crystal  symmetry  case  method  remark  result
α-cristobalite SiO2(101) with 4.9 single silanols per nm²  -  N atom (in a molecule with no bond to the surface; bonded to 2 C and Si; one of 2 alike) of intact adsorbed SiH(NMe2)3, coverage 0.61 per nm²  r2SCAN on r2SCAN+rVV10 geometries  -  ground-state q_Bader(N) -1.57 e; atoms-in-molecules (AIM) charge on N with the core vacancy present and its charge counted -1.34 e; screening electrons gained by the adsorbate with the core hole (Bader count, which overstates charge transfer) 0.06; difference between the highest and lowest initial-state N 1s shifts of like atoms 0.07 eV
NH2- and NH-covered beta-phase Si3N4(0001) (6.0 and 6.0 per nm², respectively)  -  surface N atom (bonded to 2 H and Si, and to Si of the adsorbate; donating an H bond to N; level with the adsorbate-free surface's top heavy atom) beside intact adsorbed SiF2, surface coverage 0.67 nm⁻²  r2SCAN on r2SCAN+rVV10 geometries  at best metastable, as a reacted form is lower  ground-state q_Bader(N) -1.73 e; atoms-in-molecules (AIM) charge on N with the core vacancy present and its charge counted -1.53 e
GaN  -  O_N–H_i complex, charge 0, atom: N with 4 Ga at 1.92 to 1.96 Å, 2.4 Å from the defect  DFT-r2SCAN  -  N Bader charge q (ground state) -1.61 e; Bader charge difference Δq of N (defective minus pristine crystal) 0.00 e
wurtzite AlN  P63mc  B on Al's site next to a vacancy of Al, charge -3  DFT-r2SCAN  -  Q_N (Bader, single atom at r = 3.2 Å from the defect centre) -2.32 e; Q_Al (Bader, single atom at r = 3.4 Å from the defect centre) 2.39 e; Q_N (Bader, single atom at r = 3.5 Å from the defect centre) -2.33 e; ⟨q_Bader⟩ over 4 Al atoms at 4.0 Å from the defect centre 2.39 e; ⟨q_Bader⟩ over 2 Al atoms at 4.1 Å from the defect centre 2.39 e